Calculated properties

LDA predicts that InB3PSb3 [Pmm2] has an average DOS within approximately ±0.2 eV of the Fermi level of 0.259 states/eV per atom.

vdW-DF3-opt1 predicts that orthorhombic CaAuC2 [Amm2] (on the lattice of CaNiC2) has an average DOS within approximately ±0.2 eV of the Fermi level of 0.184 states/eV per atom and an average Fermi velocity of 5.719 10⁵ m/s.

PBEsol+SOC predicts that Mo2SnS6 [P-3m1] (on the lattice of Hf2SnS6) has an average DOS within approximately ±0.2 eV of the Fermi level of 0.601 states/eV per atom and a largest local spin magnetic moment μ_spin of 0.000 μB.

LDA gives tetragonal ZrNbSe4 [I-4m2] (-0.5% uniaxial strain along [001]) an average DOS within approximately ±0.2 eV of the Fermi level of 0.372 states/eV per atom, a total energy per atom referenced to zero strain of 0.153 meV/atom and an applied uniaxial stress (σ > 0 for tension) of -0.384 GPa.

MS-PBEl predicts that orthorhombic silicon (Si) [Cmcm] has an average DOS within approximately ±0.2 eV of the Fermi level of 0.372 states/eV per atom and an average Fermi velocity of 14.98 10⁵ m/s.

HISS predicts that tetragonal TaGa2Al3 [P-4m2] has an average DOS within approximately ±0.2 eV of the Fermi level of 0.348 states/eV per atom.

HSE12s gives monoclinic ZrTaWMo [Pm] an average DOS within approximately ±0.2 eV of the Fermi level of 0.852 states/eV per atom and an average Fermi velocity of 4.520 10⁵ m/s.

AM05 predicts that Cd7Sn3 [C2/m] has an average DOS within approximately ±0.2 eV of the Fermi level of 0.365 states/eV per atom.

GGA-PBEsol gives LaEr2In [P4/mmm] (remark: doubtful: the run may have ended in a false, metastable or unconverged electronic or spin state) an average DOS within approximately ±0.2 eV of the Fermi level of 4.750 states/eV per atom, an average Fermi velocity of 0.665 10⁵ m/s and a near-EF spin polarization of -82.19 %.

HSEsol predicts that tetragonal TiNi2Si2 [I4/mmm] has an average DOS within approximately ±0.2 eV of the Fermi level of 0.513 states/eV per atom.

v2-sregTM gives Mo4AlSiN2 [P-6m2] an average DOS within approximately ±0.2 eV of the Fermi level of 0.871 states/eV per atom.

r²SCAN gives D019 Mn3Ge an average DOS within approximately ±0.2 eV of the Fermi level of 0.725 states/eV per atom, a near-EF spin polarization of -26.11 % and a largest local spin magnetic moment μ_spin of 3.565 μB. Experimentally, Mn3Ge (P63/mmc) has an ordered moment of 2.4 μB (D0_19, for Mn, 77 K, composition Mn3.4Ge).